First-principles data

[DFT-LDA] polar orthorhombic (Pca21) ZrO2 with Ce on 18.8% of the cation sites, stress-free, one quasi-random Zr26Ce6O64 cell, single domain, axis 1 the long one and 3 along the polarization as counted from fluorite (remark: not checked against measurements): piezoelectric coefficient d33 = -3.6 pm/V, piezoelectric coefficient d31 = 3.6 pm/V, piezoelectric coefficient d32 = -2.5 pm/V, piezoelectric coefficient d15 = 0.8 pm/V, piezoelectric coefficient d24 = 12.1 pm/V, d33,f (clamped film, along c) = -3.29 pm/V
[RPBE-D3//r2SCAN+rVV10] chlorine adatom on a free-standing MoSe2 monolayer, adsorbate surface density 0.66 × 10¹⁸ m⁻² (remark: not checked against measurements): adsorption energy, defined as E(adsorbate/surface) − E(surface) − E(free adsorbate) = -1.06 eV, E_ad referenced to 0.5 Cl2 = 0.24 eV
[r2SCAN-D4/SMD//B3LYP-D4 with no outer waters] aqueous conversion of [Zn(CH4N2S)(H2O)5]²⁺ (octahedral, singlet, ligand bound by 1 S) to [Zn(CH4N2S)(H2O)3]²⁺ (tetrahedral, singlet, ligand bound by 1 S), balanced by liquid water; ligand, in any protonation state: thiourea (remark: not checked against measurements): change in standard Gibbs free energy at 25 °C = 15.8 kJ/mol
[LAK on r2SCAN geometries] amorphous oxide with a metal composition of In:Ga:Zn = 2:1:1, O atom (bonded to 2 In and 2 Zn at 2.05 to 2.23 Å), no defects, quench #1 (remark: such values missed their lab check; a learned potential made the glass): ¹⁷O C_Q = -2.16 MHz